Calculated properties

N on O's site next to a vacancy of Al in θ-Al2O3 [C2/m] (charge +4, at a 3-fold site of O, Cs symmetry, local vibrational mode: the highest of 3) was studied in PBEsol at r2SCAN's lattice (remark: its lab check passed, but had no case like this; the structure may be metastable in r2SCAN), where its harmonic wavenumber (100-site cell, one k-point) equals 1408 cm-1.
The band of the antisymmetric C-H stretch of CH3 bonded to C (12 modes per cell) at the reacting site after the step Si-H* + Hf(NEt2)4 → Si-Hf(NEt2)3* + HNEt2 on Si(100)-(2×1):H with one H bonded to each Si of every dimer (in-plane cell area of 1.2 nm²) was studied in rev-vdW-DF2 (remark: the product may have lower forms), where its harmonic wavenumber (intensity-weighted mean) equals 3007 cm-1.